DFT results

Within r2SCAN meta-GGA, InCr₄NiSe₈ (F4̄3m) (uniaxial strain ε = +1.5% along [001]) is found to have a volume per atom of 21 Å³ per atom.
Fe₅Pt₃ (I4/mmm) was studied in HSE06 hybrid DFT, where its ΔEf equals -0.4 eV per atom.
HfZr₂VN₄ (C2) (ferromagnetic configuration) was studied in OFR2, where its magnetization M equals 0.2 μ_B/atom.
Within DFT (PBEsol), y-Y₂Si₂O₇ is found to have a reciprocal of the direction-averaged inverse hole effective mass of 4.237 m_e.
Ca₂IrZnO₆ (C2/m) was studied in DFT (PBEsol), where its magnetization M equals 0.3 μ_B/atom.
Within PET-OMat-S (machine-learned potential), 1T-PdTe₂ (biaxially strained by +3% in the (101̄0) plane) is found to have an elastic strain energy of 10.61 meV/atom and an average in-plane stress (tensile positive) of 2.193 GPa.
Sc₂ZrPd (P4/mmm) was studied in r2SCAN meta-GGA, where its calculated electronic band gap equals 0.0 eV.
Within MACE-MPA-0 (machine-learned potential), ZrRhAu (I4mm) is found to have a GH of 52.38 GPa, a polycrystalline Young's modulus (Hill) of 139.5 GPa, an elastic modulus C11 of 165.8 GPa, an elastic modulus C12 of 128.5 GPa, an elastic modulus C13 of 105.5 GPa and an elastic modulus C33 of 239.7 GPa.
TiNb₃C₄ (Pmm2) was studied in r²SCAN+D3(BJ)-ATM (remark: doubtful: it includes the strain energy of another functional's geometry), where its ΔEf equals -0.4 eV per atom.
Within DFT (PBEsol), Fe₂PtPdNi₄ (P4/mmm) is found to have a volume per atom of 12 Å³ per atom.
Within vdW-DF, Nb₂Ta₅ (I4/mmm) is found to have a density of states within about 0.2 eV of the Fermi energy of 1.390 states/eV per atom.
Ti₃Zn₅ (Pmmm) was studied in DFT (PBEsol), where its calculated electronic band gap equals 0.0 eV.
Within MACE-MPA-0 (machine-learned potential), ZrPt6Al (P4/mmm) is found to have a volume per atom of 16 Å³ per atom.
Ag₂HfS₂Se (C2/m) (uniaxial strain ε = +2% along [010]) was studied in r2SCAN meta-GGA (remark: doubtful), where its electron effective mass equals 0.53 m_e.
AgAuGa₂S₈ (P1̄) was studied in r2SCAN meta-GGA, where its crystallographic density Dx equals 4.955 g/cm³, its ⟨dNN⟩ equals 2.262 Å, its a-axis lattice constant equals 6.005 Å, its lattice parameter b equals 6.179 Å, its c-axis length equals 7.281 Å and its mean first-shell distance ⟨R⟩ for the S site equals 2.648 Å.
Within DFT-LDA, Hf2TiV2Se10 (P-3m1) is found to have an element-resolved orbital moment for the most magnetic element of -0.004 μ_B and a Poisson's ratio (Voigt–Reuss–Hill average) of 0.195.